First-principles data

At the r2SCAN level, the (10-11) facet of CeB2C [R-3m, No. 166] (terminated by B2C over Ce and, on the other side, terminated by Ce over 2 B) shows a mean surface excess energy per unit area of 1.89 J/m2 and an azimuthally averaged mean surface stress (tensile > 0) of 0.2 N/m.

According to r2SCAN, the (110) surface of PdCu3N [Pm-3m] (ending in PdCuN over 2 Cu and, on the other side, ending in 2 Cu over PdCuN) has a mean surface excess energy per unit area of 1.67 J/m2 and an azimuthally averaged mean surface stress (tensile > 0) of 1.5 N/m.

At the r²SCAN with HSE06 band edges level, V(Sn) in stannite-type silver zinc tin sulfide (remark: further charges may be stable) shows a (+2/-1) level relative to the valence band maximum of 0.61 eV, a (+2/-1) level's depth below the conduction band minimum of 0.73 eV, a (-1/-2) level relative to the valence band maximum of 1.09 eV and a (-1/-2) level's depth below the conduction band minimum of 0.25 eV.

According to r²SCAN+rVV10, the (110) surface of Cu2MgSnTe4 [I-42m] (ending in Cu2Te2 over MgSnTe2, from the bulk band edges) has a conduction band minimum below the vacuum level of 5.0 eV.

At the r2SCAN level, an isolated Al solute atom in ScZrMo4 [F-43m, No. 216] (remark: it replaces Mo) shows a ΔH_sol at saturation of 0.69 eV and a change in volume on solute incorporation of -0.2 Å³ per solute atom.

At the r2SCAN level, the (0001) surface of Sr2Pd3Ge [R-3m] (ending in half a plane of Ge over Sr) shows a work function φ of 2.2 eV.

According to HSE06, the (0001) facet of Tl4V2O7 (thallium pyrovanadate) [P-3m1, No. 164] (terminated by Tl over 3 O, from the bulk band edges) has an ionization potential of 5.4 eV.

According to r²SCAN with HSE06 band edges, Al(Ge) in calcium metagermanate perovskite [Pnma, No. 62] (defect formation energy minimized over growth conditions) has an E_f(q = +1, E_F = E_VBM) of 1.66 eV, an E_f(q = 0, E_F = E_VBM) of 1.78 eV and an E_f(q = -1, E_F = E_VBM) of 2.65 eV.